| Formula | Space group | Method | Distance to the next valence band of its spin [eV] |
|---|---|---|---|
| monoclinic Y₄CuO₇ | C2/m | r2SCAN meta-GGA | 0.84 |
| CsRbFeBr4 | P-1 | r2SCAN+U+rVV10 | 0.01 |
| monoclinic K₃Cr₁₁S₁₈ | C2/m | r2SCAN meta-GGA | 0.00 |
| monoclinic SrGd₂Co₂O₇ | P2₁ | r2SCAN+U | 0.22 |